## amorphous InGaZnO$_{4}$ with a low mass density of 4.75 g cm⁻³, Zn atom (bonded to 3 O; 3.58 Å from the defect) at interstitial H (charge -1; as a hydroxyl; nearest metals Zn at 2.4 Å, In at 2.7 Å, In at 2.8 Å, Zn at 2.9 Å and In at 2.9 Å)
LAK on r2SCAN geometries results
remark: such values missed their lab check; a learned potential made the glass; metals trap two of the electrons, and in HSE06 such forms are almost never as stable as charge +1; includes a lasting rearrangement of the glass
quadrupole coupling C_Q of ⁶⁷Zn: 53.9 MHz

## In-Ga-Zn oxide (amorphous, 1:3:6 metal atomic ratio), Zn atom (neighbours O at 1.85, 1.88 and 1.93 Å; nearest metal Zn at 2.81 Å; 2.71 Å from the defect) at interstitial H (charge +1; as a hydroxyl; nearest metals Ga at 2.4 Å, Zn at 2.6 Å, Zn at 2.7 Å, Zn at 2.8 Å and Ga at 3.2 Å)
HSE06 on r2SCAN geometries results
remark: such values missed their lab check; a learned potential made the glass
quadrupole coupling C_Q of ⁶⁷Zn: 55.6 MHz
field-gradient asymmetry η: 0.29